DFT results

DFT-PBE run on LiMg2Pt (space group Fm-3m), +1% biaxial strain parallel to (111) (remark: without LO-TO splitting) finished: highest optical phonon frequency at Γ = 361 1/cm
DFT-PBE run on HfMoN2 (space group P-6m2) (remark: without LO-TO splitting) finished: highest optical phonon frequency at Γ = 520 1/cm